DFT results

We ran r²SCAN on Mo(H) Σ3 (112)/[1-10] symmetric tilt grain boundary, bcc Mo host with H at the boundary (most stable interstitial segregation site, A = 0.73 nm² per solute atom) (remark: this method missed its lab check) and found that its E$_{seg}$ relative to an interstitial site in bulk Mo (negative if bound) is -0.56 eV.